First-principles data

| formula | symmetry | system | method | result |
|---|---|---|---|---|
| Os-Al compound Os$_{2}$Al$_{3}$ | I4/mmm | - | r2SCAN | r2SCAN resistivity of a square wire of width 8 nm at 300 K 17.9 micro-ohm cm |
| Co-Ni-Zn compound CoNi$_{6}$Zn | Fm$\bar{3}$m | - | r2SCAN | calculated band-gap energy 0.00 eV |
| Ni$_{2}$O$_{8}$Te$_{3}$ | P1 | - | r2SCAN+U | ΔE$_{f}$ -1.10 eV/atom |
| LiMg4HgSi | P4/mmm | (112) surface | r2SCAN | E$_{vac}$ − E$_{F}$ 3.92 eV |
| thallium silver iodide TlAgI$_{2}$ | I4/mcm | - | r2SCAN+rVV10 | theoretical density 7.10 g/cm^3; formation energy ΔE$_{cp}$ relative to the most competing phases -2 meV atom⁻¹; crystal binding energy relative to isolated atoms 2.59 eV/atom |
| silver mercury chloride AgHg$_{3}$Cl$_{3}$ | P4/mmm | - | HSEsol | magnetization M 0.00 μB per atom |
| GeS | Cmc21 | - | a fit to the RPA's screening (on r2SCAN's bands) | inverse screening length 1.17 Å⁻¹ |
| silver platinum oxide Ag$_{2}$PtO$_{3}$ | Cm | - | r2SCANh | calculated direct gap E$_{g}$^dir 1.88 eV; theoretical density 9.40 g/cm^3; formation energy ΔE$_{cp}$ relative to the most competing phases 21 meV atom⁻¹ |